| Formula | Symmetry | Functional | Density of states within about 0.2 eV of the Fermi level [states/eV per atom] |
|---|---|---|---|
| BaSrAgCuO4 | Pmmm | GGA-PBEsol | 0.175 |